Relaxed structures from a DFT study of MgAl2O4 (Fd-3m); in shear on (111) along [-1-12]

They can include metastable forms, forms that only their symmetry keeps from distorting, and reference structures, such as a clean host or a free molecule. Many lattices were held, and may come from another functional.

The crystal (MgAl2O4), relaxed in r2SCAN with its shear strain held at 1.4% and its other strains free:
{"group": "C2/m", "cell": {"a": 9.916, "b": 5.698, "c": 5.678, "beta": 124.79}, "sites": [["Al", "2b", 0, 0.5, 0], ["Al", "2d", 0, 0.5, 0.5], ["Al", "4e", 0.25, 0.25, 0], ["Mg", "4i", 0.1246, 0, 0.375], ["O", "4i", 0.2354, 0.5, 0.2093], ["O", "4i", 0.2356, 0.5, 0.7615], ["O", "8j", 0.0146, 0.2762, 0.7646]]}

The crystal (MgAl2O4), relaxed in r2SCAN with its shear strain held at 3.5% and its other strains free:
{"group": "C2/m", "cell": {"a": 9.949, "b": 5.678, "c": 5.63, "beta": 124.06}, "sites": [["Al", "2b", 0, 0.5, 0], ["Al", "2d", 0, 0.5, 0.5], ["Al", "4e", 0.25, 0.25, 0], ["Mg", "4i", 0.1241, 0, 0.3754], ["O", "4i", 0.2341, 0.5, 0.2093], ["O", "4i", 0.2345, 0.5, 0.7586], ["O", "8j", 0.016, 0.275, 0.7659]]}

The crystal (MgAl2O4), relaxed in r2SCAN with its shear strain held at 7% and its other strains free:
{"group": "C2/m", "cell": {"a": 9.996, "b": 5.645, "c": 5.552, "beta": 122.78}, "sites": [["Al", "2b", 0, 0.5, 0], ["Al", "2d", 0, 0.5, 0.5], ["Al", "4e", 0.25, 0.25, 0], ["Mg", "4i", 0.1233, 0, 0.3765], ["O", "4i", 0.2319, 0.5, 0.2093], ["O", "4i", 0.2331, 0.5, 0.7545], ["O", "8j", 0.018, 0.273, 0.7677]]}

The crystal (MgAl2O4), relaxed in r2SCAN with its shear strain held at 10.5% and its other strains free:
{"group": "C2/m", "cell": {"a": 10.033, "b": 5.616, "c": 5.478, "beta": 121.41}, "sites": [["Al", "2b", 0, 0.5, 0], ["Al", "2d", 0, 0.5, 0.5], ["Al", "4e", 0.25, 0.25, 0], ["Mg", "4i", 0.1227, 0, 0.3786], ["O", "4i", 0.2297, 0.5, 0.2091], ["O", "4i", 0.2323, 0.5, 0.7513], ["O", "8j", 0.0196, 0.2713, 0.7689]]}

The crystal (MgAl2O4), relaxed in r2SCAN with its shear strain held at 14% and its other strains free:
{"group": "C2/m", "cell": {"a": 10.059, "b": 5.588, "c": 5.411, "beta": 119.94}, "sites": [["Al", "2b", 0, 0.5, 0], ["Al", "2d", 0, 0.5, 0.5], ["Al", "4e", 0.25, 0.25, 0], ["Mg", "4i", 0.1222, 0, 0.3817], ["O", "4i", 0.2276, 0.5, 0.2088], ["O", "4i", 0.2324, 0.5, 0.7494], ["O", "8j", 0.0209, 0.2697, 0.7694]]}

The crystal (MgAl2O4), relaxed in r2SCAN with its shear strain held at 17.5% and its other strains free:
{"group": "C2/m", "cell": {"a": 10.075, "b": 5.564, "c": 5.351, "beta": 118.37}, "sites": [["Al", "2b", 0, 0.5, 0], ["Al", "2d", 0, 0.5, 0.5], ["Al", "4e", 0.25, 0.25, 0], ["Mg", "4i", 0.1216, 0, 0.3859], ["O", "4i", 0.2255, 0.5, 0.2084], ["O", "4i", 0.2333, 0.5, 0.7487], ["O", "8j", 0.0219, 0.2685, 0.7691]]}

The crystal (MgAl2O4), relaxed in r2SCAN with its shear strain held at 21% and its other strains free:
{"group": "C2/m", "cell": {"a": 10.083, "b": 5.542, "c": 5.3, "beta": 116.7}, "sites": [["Al", "2b", 0, 0.5, 0], ["Al", "2d", 0, 0.5, 0.5], ["Al", "4e", 0.25, 0.25, 0], ["Mg", "4i", 0.1209, 0, 0.3913], ["O", "4i", 0.2231, 0.5, 0.2079], ["O", "4i", 0.2355, 0.5, 0.75], ["O", "8j", 0.0227, 0.2674, 0.7682]]}

The crystal (MgAl2O4), relaxed in r2SCAN with its shear strain held at 24.5% and its other strains free:
{"group": "C2/m", "cell": {"a": 10.09, "b": 5.518, "c": 5.26, "beta": 114.98}, "sites": [["Al", "2b", 0, 0.5, 0], ["Al", "2d", 0, 0.5, 0.5], ["Al", "4e", 0.25, 0.25, 0], ["Mg", "4i", 0.1207, 0, 0.398], ["O", "4i", 0.2203, 0.5, 0.2072], ["O", "4i", 0.2386, 0.5, 0.7528], ["O", "8j", 0.0237, 0.2662, 0.7669]]}

The crystal (MgAl2O4), relaxed in r2SCAN with its shear strain held at 31.5% and its other strains free:
{"group": "C2/m", "cell": {"a": 10.082, "b": 5.479, "c": 5.198, "beta": 111.34}, "sites": [["Al", "2b", 0, 0.5, 0], ["Al", "2d", 0, 0.5, 0.5], ["Al", "4e", 0.25, 0.25, 0], ["Mg", "4i", 0.1194, 0, 0.4145], ["O", "4i", 0.2131, 0.5, 0.206], ["O", "4i", 0.2495, 0.5, 0.7646], ["O", "8j", 0.027, 0.2643, 0.7631]]}

The crystal (MgAl2O4), relaxed in r2SCAN with its shear strain held at 35% and its other strains free:
{"group": "C2/m", "cell": {"a": 10.058, "b": 5.464, "c": 5.172, "beta": 109.43}, "sites": [["Al", "2b", 0, 0.5, 0], ["Al", "2d", 0, 0.5, 0.5], ["Al", "4e", 0.25, 0.25, 0], ["Mg", "4i", 0.1186, 0, 0.4257], ["O", "4i", 0.2076, 0.5, 0.2059], ["O", "4i", 0.2416, 0, 0.2254], ["O", "8j", 0.0308, 0.2631, 0.7607]]}

The crystal (MgAl2O4), relaxed in r2SCAN with its shear strain held at 28% and its other strains free:
{"group": "C2/m", "cell": {"a": 10.087, "b": 5.498, "c": 5.226, "beta": 113.17}, "sites": [["Al", "2b", 0, 0.5, 0], ["Al", "2d", 0, 0.5, 0.5], ["Al", "4e", 0.25, 0.25, 0], ["Mg", "4i", 0.1201, 0, 0.4058], ["O", "4i", 0.2171, 0.5, 0.2066], ["O", "4i", 0.2433, 0.5, 0.7578], ["O", "8j", 0.0249, 0.2653, 0.7651]]}

The crystal (MgAl2O4), relaxed in PBEsol with its shear strain held at 1.4% and its other strains free:
{"group": "C2/m", "cell": {"a": 9.952, "b": 5.718, "c": 5.699, "beta": 124.79}, "sites": [["Al", "2b", 0, 0.5, 0], ["Al", "2d", 0, 0.5, 0.5], ["Al", "4e", 0.25, 0.25, 0], ["Mg", "4i", 0.1246, 0, 0.3751], ["O", "4i", 0.2355, 0.5, 0.2095], ["O", "4i", 0.2356, 0.5, 0.7614], ["O", "8j", 0.0146, 0.2761, 0.7646]]}

The crystal (MgAl2O4), relaxed in PBEsol with its shear strain held at 3.5% and its other strains free:
{"group": "C2/m", "cell": {"a": 9.986, "b": 5.697, "c": 5.65, "beta": 124.06}, "sites": [["Al", "2b", 0, 0.5, 0], ["Al", "2d", 0, 0.5, 0.5], ["Al", "4e", 0.25, 0.25, 0], ["Mg", "4i", 0.1241, 0, 0.3754], ["O", "4i", 0.234, 0.5, 0.2095], ["O", "4i", 0.2344, 0.5, 0.7584], ["O", "8j", 0.016, 0.2748, 0.766]]}

The crystal (MgAl2O4), relaxed in PBEsol with its shear strain held at 7% and its other strains free:
{"group": "C2/m", "cell": {"a": 10.033, "b": 5.665, "c": 5.572, "beta": 122.78}, "sites": [["Al", "2b", 0, 0.5, 0], ["Al", "2d", 0, 0.5, 0.5], ["Al", "4e", 0.25, 0.25, 0], ["Mg", "4i", 0.1234, 0, 0.3765], ["O", "4i", 0.2317, 0.5, 0.2095], ["O", "4i", 0.2329, 0.5, 0.754], ["O", "8j", 0.0181, 0.2727, 0.7679]]}

The crystal (MgAl2O4), relaxed in PBEsol with its shear strain held at 10.5% and its other strains free:
{"group": "C2/m", "cell": {"a": 10.069, "b": 5.635, "c": 5.497, "beta": 121.41}, "sites": [["Al", "2b", 0, 0.5, 0], ["Al", "2d", 0, 0.5, 0.5], ["Al", "4e", 0.25, 0.25, 0], ["Mg", "4i", 0.1227, 0, 0.3785], ["O", "4i", 0.2295, 0.5, 0.2094], ["O", "4i", 0.232, 0.5, 0.7507], ["O", "8j", 0.0198, 0.2708, 0.7691]]}

The crystal (MgAl2O4), relaxed in PBEsol with its shear strain held at 14% and its other strains free:
{"group": "C2/m", "cell": {"a": 10.095, "b": 5.607, "c": 5.429, "beta": 119.94}, "sites": [["Al", "2b", 0, 0.5, 0], ["Al", "2d", 0, 0.5, 0.5], ["Al", "4e", 0.25, 0.25, 0], ["Mg", "4i", 0.1222, 0, 0.3816], ["O", "4i", 0.2274, 0.5, 0.2092], ["O", "4i", 0.2319, 0.5, 0.7486], ["O", "8j", 0.0212, 0.2691, 0.7696]]}

The crystal (MgAl2O4), relaxed in PBEsol with its shear strain held at 17.5% and its other strains free:
{"group": "C2/m", "cell": {"a": 10.109, "b": 5.582, "c": 5.368, "beta": 118.37}, "sites": [["Al", "2b", 0, 0.5, 0], ["Al", "2d", 0, 0.5, 0.5], ["Al", "4e", 0.25, 0.25, 0], ["Mg", "4i", 0.1218, 0, 0.3859], ["O", "4i", 0.2252, 0.5, 0.2088], ["O", "4i", 0.2327, 0.5, 0.7478], ["O", "8j", 0.0222, 0.2677, 0.7695]]}

The crystal (MgAl2O4), relaxed in PBEsol with its shear strain held at 21% and its other strains free:
{"group": "C2/m", "cell": {"a": 10.115, "b": 5.558, "c": 5.317, "beta": 116.7}, "sites": [["Al", "2b", 0, 0.5, 0], ["Al", "2d", 0, 0.5, 0.5], ["Al", "4e", 0.25, 0.25, 0], ["Mg", "4i", 0.1214, 0, 0.3916], ["O", "4i", 0.2227, 0.5, 0.2082], ["O", "4i", 0.2345, 0.5, 0.7485], ["O", "8j", 0.0231, 0.2663, 0.7687]]}

The crystal (MgAl2O4), relaxed in PBEsol with its shear strain held at 24.5% and its other strains free:
{"group": "C2/m", "cell": {"a": 10.116, "b": 5.535, "c": 5.276, "beta": 114.95}, "sites": [["Al", "2b", 0, 0.5, 0], ["Al", "2d", 0, 0.5, 0.5], ["Al", "4e", 0.25, 0.25, 0], ["Mg", "4i", 0.121, 0, 0.3984], ["O", "4i", 0.2198, 0.5, 0.2076], ["O", "4i", 0.2375, 0.5, 0.7513], ["O", "8j", 0.0241, 0.2651, 0.7674]]}

The crystal (MgAl2O4), relaxed in PBEsol with its shear strain held at 28% and its other strains free:
{"group": "C2/m", "cell": {"a": 10.11, "b": 5.516, "c": 5.241, "beta": 113.14}, "sites": [["Al", "2b", 0, 0.5, 0], ["Al", "2d", 0, 0.5, 0.5], ["Al", "4e", 0.25, 0.25, 0], ["Mg", "4i", 0.1203, 0, 0.4061], ["O", "4i", 0.2167, 0.5, 0.2071], ["O", "4i", 0.242, 0.5, 0.7559], ["O", "8j", 0.0251, 0.2642, 0.7655]]}

The crystal (MgAl2O4), relaxed in PBEsol with its shear strain held at 31.5% and its other strains free:
{"group": "C2/m", "cell": {"a": 10.104, "b": 5.497, "c": 5.212, "beta": 111.31}, "sites": [["Al", "2b", 0, 0.5, 0], ["Al", "2d", 0, 0.5, 0.5], ["Al", "4e", 0.25, 0.25, 0], ["Mg", "4i", 0.1196, 0, 0.4149], ["O", "4i", 0.2127, 0.5, 0.2068], ["O", "4i", 0.248, 0.5, 0.7625], ["O", "8j", 0.0272, 0.263, 0.7636]]}

The crystal (MgAl2O4), relaxed in PBEsol with its shear strain held at 35% and its other strains free:
{"group": "C2/m", "cell": {"a": 10.076, "b": 5.482, "c": 5.184, "beta": 109.38}, "sites": [["Al", "2b", 0, 0.5, 0], ["Al", "2d", 0, 0.5, 0.5], ["Al", "4e", 0.25, 0.25, 0], ["Mg", "4i", 0.1191, 0, 0.4265], ["O", "4i", 0.2071, 0.5, 0.2067], ["O", "4i", 0.2433, 0, 0.2276], ["O", "8j", 0.0311, 0.2618, 0.7612]]}

The crystal (MgAl2O4), relaxed in PBEsol with its shear strain held at 29.4% and its other strains free:
{"group": "C2/m", "cell": {"a": 10.104, "b": 5.509, "c": 5.228, "beta": 112.4}, "sites": [["Al", "2b", 0, 0.5, 0], ["Al", "2d", 0, 0.5, 0.5], ["Al", "4e", 0.25, 0.25, 0], ["Mg", "4i", 0.1201, 0, 0.4097], ["O", "4i", 0.215, 0.5, 0.207], ["O", "4i", 0.2444, 0.5, 0.7585], ["O", "8j", 0.0261, 0.2637, 0.7648]]}

The crystal (MgAl2O4), relaxed in RPBE with its shear strain held at 1.4% and its other strains free:
{"group": "C2/m", "cell": {"a": 10.1, "b": 5.803, "c": 5.783, "beta": 124.8}, "sites": [["Al", "2b", 0, 0.5, 0], ["Al", "2d", 0, 0.5, 0.5], ["Al", "4e", 0.25, 0.25, 0], ["Mg", "4i", 0.1247, 0, 0.375], ["O", "4i", 0.2355, 0.5, 0.2092], ["O", "4i", 0.2356, 0.5, 0.7617], ["O", "8j", 0.0145, 0.2764, 0.7645]]}

The crystal (MgAl2O4), relaxed in RPBE with its shear strain held at 3.5% and its other strains free:
{"group": "C2/m", "cell": {"a": 10.135, "b": 5.781, "c": 5.734, "beta": 124.07}, "sites": [["Al", "2b", 0, 0.5, 0], ["Al", "2d", 0, 0.5, 0.5], ["Al", "4e", 0.25, 0.25, 0], ["Mg", "4i", 0.1242, 0, 0.3753], ["O", "4i", 0.2343, 0.5, 0.2092], ["O", "4i", 0.2347, 0.5, 0.7591], ["O", "8j", 0.0158, 0.2753, 0.7657]]}

The crystal (MgAl2O4), relaxed in RPBE with its shear strain held at 7% and its other strains free:
{"group": "C2/m", "cell": {"a": 10.189, "b": 5.747, "c": 5.656, "beta": 122.8}, "sites": [["Al", "2b", 0, 0.5, 0], ["Al", "2d", 0, 0.5, 0.5], ["Al", "4e", 0.25, 0.25, 0], ["Mg", "4i", 0.1235, 0, 0.3763], ["O", "4i", 0.2324, 0.5, 0.2092], ["O", "4i", 0.2335, 0.5, 0.7555], ["O", "8j", 0.0176, 0.2736, 0.7673]]}

The crystal (MgAl2O4), relaxed in RPBE with its shear strain held at 10.5% and its other strains free:
{"group": "C2/m", "cell": {"a": 10.236, "b": 5.716, "c": 5.583, "beta": 121.45}, "sites": [["Al", "2b", 0, 0.5, 0], ["Al", "2d", 0, 0.5, 0.5], ["Al", "4e", 0.25, 0.25, 0], ["Mg", "4i", 0.1229, 0, 0.378], ["O", "4i", 0.2306, 0.5, 0.2092], ["O", "4i", 0.233, 0.5, 0.753], ["O", "8j", 0.0189, 0.2721, 0.7681]]}

The crystal (MgAl2O4), relaxed in RPBE with its shear strain held at 14% and its other strains free:
{"group": "C2/m", "cell": {"a": 10.275, "b": 5.687, "c": 5.516, "beta": 120.02}, "sites": [["Al", "2b", 0, 0.5, 0], ["Al", "2d", 0, 0.5, 0.5], ["Al", "4e", 0.25, 0.25, 0], ["Mg", "4i", 0.1224, 0, 0.3806], ["O", "4i", 0.2288, 0.5, 0.2091], ["O", "4i", 0.2334, 0.5, 0.7518], ["O", "8j", 0.0199, 0.2708, 0.7683]]}

The crystal (MgAl2O4), relaxed in RPBE with its shear strain held at 17.5% and its other strains free:
{"group": "C2/m", "cell": {"a": 10.308, "b": 5.66, "c": 5.458, "beta": 118.51}, "sites": [["Al", "2b", 0, 0.5, 0], ["Al", "2d", 0, 0.5, 0.5], ["Al", "4e", 0.25, 0.25, 0], ["Mg", "4i", 0.122, 0, 0.3842], ["O", "4i", 0.227, 0.5, 0.2088], ["O", "4i", 0.2346, 0.5, 0.7518], ["O", "8j", 0.0206, 0.2698, 0.7679]]}

The crystal (MgAl2O4), relaxed in RPBE with its shear strain held at 21% and its other strains free:
{"group": "C2/m", "cell": {"a": 10.336, "b": 5.635, "c": 5.41, "beta": 116.9}, "sites": [["Al", "2b", 0, 0.5, 0], ["Al", "2d", 0, 0.5, 0.5], ["Al", "4e", 0.25, 0.25, 0], ["Mg", "4i", 0.1216, 0, 0.3889], ["O", "4i", 0.2251, 0.5, 0.2085], ["O", "4i", 0.2367, 0.5, 0.7534], ["O", "8j", 0.0211, 0.269, 0.7668]]}

The crystal (MgAl2O4), relaxed in RPBE with its shear strain held at 24.5% and its other strains free:
{"group": "C2/m", "cell": {"a": 10.362, "b": 5.615, "c": 5.372, "beta": 115.24}, "sites": [["Al", "2b", 0, 0.5, 0], ["Al", "2d", 0, 0.5, 0.5], ["Al", "4e", 0.25, 0.25, 0], ["Mg", "4i", 0.121, 0, 0.3941], ["O", "4i", 0.2231, 0.5, 0.2082], ["O", "4i", 0.2399, 0.5, 0.7567], ["O", "8j", 0.0214, 0.2685, 0.7652]]}

The crystal (MgAl2O4), relaxed in RPBE with its shear strain held at 28% and its other strains free:
{"group": "C2/m", "cell": {"a": 10.388, "b": 5.595, "c": 5.34, "beta": 113.54}, "sites": [["Al", "2b", 0, 0.5, 0], ["Al", "2d", 0, 0.5, 0.5], ["Al", "4e", 0.25, 0.25, 0], ["Mg", "4i", 0.1203, 0, 0.3999], ["O", "4i", 0.2207, 0.5, 0.208], ["O", "4i", 0.2442, 0.5, 0.7614], ["O", "8j", 0.0221, 0.2679, 0.7635]]}

The crystal (MgAl2O4), relaxed in RPBE with its shear strain held at 35% and its other strains free:
{"group": "C2/m", "cell": {"a": 10.387, "b": 5.562, "c": 5.289, "beta": 109.9}, "sites": [["Al", "2b", 0, 0.5, 0], ["Al", "2d", 0, 0.5, 0.5], ["Al", "4e", 0.25, 0.25, 0], ["Mg", "4i", 0.1187, 0, 0.4155], ["O", "4i", 0.2126, 0.5, 0.207], ["O", "4i", 0.2436, 0, 0.2247], ["O", "8j", 0.0265, 0.2661, 0.7598]]}

The crystal (MgAl2O4), relaxed in RPBE with its shear strain held at 33.25% and its other strains free:
{"group": "C2/m", "cell": {"a": 10.394, "b": 5.568, "c": 5.302, "beta": 110.83}, "sites": [["Al", "2b", 0, 0.5, 0], ["Al", "2d", 0, 0.5, 0.5], ["Al", "4e", 0.25, 0.25, 0], ["Mg", "4i", 0.1192, 0, 0.4112], ["O", "4i", 0.2151, 0.5, 0.2073], ["O", "4i", 0.2471, 0, 0.2286], ["O", "8j", 0.0249, 0.2667, 0.7607]]}

The crystal (MgAl2O4), relaxed in RPBE with its shear strain held at 31.5% and its other strains free:
{"group": "C2/m", "cell": {"a": 10.395, "b": 5.576, "c": 5.314, "beta": 111.75}, "sites": [["Al", "2b", 0, 0.5, 0], ["Al", "2d", 0, 0.5, 0.5], ["Al", "4e", 0.25, 0.25, 0], ["Mg", "4i", 0.1196, 0, 0.4072], ["O", "4i", 0.2171, 0.5, 0.2076], ["O", "4i", 0.2498, 0.5, 0.7679], ["O", "8j", 0.0238, 0.2671, 0.7617]]}
